formula & symmetry & theory & mean bond length at the Se site for 2-fold coordination [Å] \\
\hline
Li2Ba2ZrSe5 & C2/m & r2SCAN meta-GGA & 2.581 \\
Ga$_{2}$Se$_{3}$ & #8 & HSE06 hybrid DFT & 2.415 \\